First-principles data

With HSE06, we obtain for monoclinic EuFr$_{2}$P$_{2}$O$_{7}$ (#15) a theoretical minimum direct band gap of 2.61 eV.
With HSE06, we obtain for ICl3 (P-1) a theoretical minimum direct band gap of 2.65 eV, a theoretical energy gap including spin-orbit interaction of 2.57 eV and a theoretical minimum direct band gap with spin-orbit coupling of 2.62 eV.
Calculations on monoclinic Sc$_{2}$BiTl$_{3}$S$_{6}$ (#12) with HSE06 yield a theoretical minimum direct band gap of 2.18 eV, a theoretical energy gap including spin-orbit interaction of 0.98 eV and a theoretical minimum direct band gap with spin-orbit coupling of 1.88 eV.
With HSE06, we obtain for monoclinic CaNa$_{2}$I$_{2}$Br$_{2}$ (#12) a theoretical minimum direct band gap of 4.33 eV, a theoretical energy gap including spin-orbit interaction of 3.98 eV and a theoretical minimum direct band gap with spin-orbit coupling of 3.98 eV.